First-principles data

| formula | space group | theory | remark | electron effective mass [m_0] |
|---|---|---|---|---|
| RbLaSe₂ | R3̄m, no. 166 | WC | - | 0.64 |
| MgAlInSiO₆ | R3, no. 146 | vdW-DF-cx | - | 0.36 |
| RuN3O3Cl | P63mc | rVV10 | doubtful | 7.91 |
| MgLi₂TiS₄ | I4̄2m, no. 121 | HSE06 | - | 1.14 |